{"formula": "Ho3ZrN4", "sg": "Cmmm", "case": "neutral N vacancy, N-rich", "xc": "r²SCAN", "E_form [eV]": 4.37}
{"formula": "Ti₄AlC₃", "sg": "#194", "case": "point defect v_Al×, Al-rich growth conditions", "xc": "r²SCAN", "E_form [eV]": 2.99}